DFT results

Crystal  Space group  Method  Refractive index at 589 nm (along b)  Refractive index at 589 nm (nearly perpendicular to the bc plane)  Refractive index at 589 nm (at 4° from c)
Ca4BiAsBr2  P2/m  r2SCAN shifted to the HSE06 gap with spin–orbit coupling  2.77  2.78  3.06